First-principles data

- Tb₂CuGe₄O₁₂ [P1̄]: r2SCAN+U net moment without 4f moments 1 μB per formula unit, magnetisation without 4f moments 0.046 T
- Ba₂NdCu₃O₆ [P4/mmm]: r2SCAN+U net moment without 4f moments 0.00 μB per formula unit
- Ho-124 (Ba₂HoCu₄O₈): r2SCAN net moment without 4f moments 0.00 μB per formula unit
- Nd₅CuBi₃ [P6₃/mcm]: r2SCAN+rVV10 net moment without 4f moments 0.93 μB per formula unit, magnetisation without 4f moments 0.042 T, spin polarisation at Fermi level percent without 4f moments 6
- SmErCr2O8 [F222]: r2SCAN+U net moment without 4f moments 2 μB per formula unit, magnetisation without 4f moments 0.15 T
- Cs2Tm2US6 [C2/m]: r2SCAN+rVV10 net moment without 4f moments 0.00 μB per formula unit
- T′-Nd2CuO4 [I4/mmm]: r2SCAN net moment without 4f moments 0.00 μB per formula unit
- Tm₄Mn₄Sn₇ [I4/mmm]: r2SCAN net moment without 4f moments 0.00 μB per formula unit
- NdNpO₄ [R3̄m]: r2SCAN net moment without 4f moments 2 μB per formula unit, magnetisation without 4f moments 0.29 T
- SmCoSb₃ [Pbcm]: r2SCAN net moment without 4f moments 0.00 μB per formula unit
- Pr6Fe13Pb [I4/mcm]: r2SCAN net moment without 4f moments 0.00 μB per formula unit
- Tb₄Mg₃Co₂ [P2/m]: r2SCAN net moment without 4f moments 0.00 μB per formula unit
- SmMn₆Ge₆ [P6/mmm]: r2SCAN net moment without 4f moments 0.00 μB per formula unit
- MgCu4Sn-type NdMgNi₄: r2SCAN net moment without 4f moments 0.65 μB per formula unit, magnetisation without 4f moments 0.087 T, spin polarisation at Fermi level percent without 4f moments -49
- Nd6IrBr10 [P-1]: r2SCAN+rVV10 net moment without 4f moments 1 μB per formula unit, magnetisation without 4f moments 0.020 T
- ErNiO₃ [P2₁/c]: r2SCAN+U net moment without 4f moments 1 μB per formula unit, magnetisation without 4f moments 0.22 T
- HoCo₂Ge₂ [I4/mmm]: r2SCAN net moment without 4f moments 0.00 μB per formula unit
- Ba₂SmRuO₆ [Fm3̄m]: r2SCAN net moment without 4f moments 0.00 μB per formula unit
- SmMn4Al8 [I4/mmm]: r2SCAN net moment without 4f moments 0.00 μB per formula unit
- Ba₃DyPu₂O₉ [P3̄m1]: r2SCAN net moment without 4f moments 0.00 μB per formula unit
- Ba₂SmCu₃O₆ [P4/mmm]: r2SCAN net moment without 4f moments 0.00 μB per formula unit
- Ho₃Al₂ [P4₂/mnm]: r2SCAN net moment without 4f moments 0.00 μB per formula unit
- Tm₂Co₂Al [Immm]: r2SCAN net moment without 4f moments 0.00 μB per formula unit
- Pr₂Bi [I4/mmm]: r2SCAN+rVV10 net moment without 4f moments 0.79 μB per formula unit, magnetisation without 4f moments 0.094 T, spin polarisation at Fermi level percent without 4f moments -33
- HoMn₆Sn₆ [P6/mmm]: r2SCAN net moment without 4f moments 0.00 μB per formula unit
- ErW(CN)₈·4H₂O [P4/nmm]: r2SCAN+rVV10 net moment without 4f moments 0.00 μB per formula unit
- TbMnSi [Pnma]: r2SCAN net moment without 4f moments 0.00 μB per formula unit
- Cs₃Er₃US₈ [R3̄m]: r2SCAN+rVV10 net moment without 4f moments 0.00 μB per formula unit
- Pr₂Co₃Ge₅ [Ibam]: r2SCAN net moment without 4f moments 0.91 μB per formula unit, magnetisation without 4f moments 0.062 T, spin polarisation at Fermi level percent without 4f moments -11
- Tm₁₀Mn₁₃C₁₈ [I4̄3m]: r2SCAN net moment without 4f moments 0.00 μB per formula unit
- PrNi₉In₂ [P4/mbm]: r2SCAN net moment without 4f moments 0.00 μB per formula unit
- K₂Dy₂NpSe₆ [C2/m]: r2SCAN+rVV10 net moment without 4f moments 0.00 μB per formula unit